Calculations on Zr31N32 in Pm-3m with r2SCAN yield a heat of formation of -1.92 eV per atom. Calculations on the (101) surface of KCoGa6 in P4/mmm with r2SCAN+rVV10 yield a surface energy per unit area of 0.91 J m-2. With r2SCAN, we obtain for the Ag interstitial in Mg22SnTe24 in Amm2 (remark: may include the filling of a band) an Ag–host binding energy for a single guest atom of 0.19 eV. With r2SCANh, we obtain for AgZn7Al7GeP8S8 in R3m a calculated band gap with SOC of 1.56 eV and an energy relative to the most stable decomposition products of 32 meV/atom.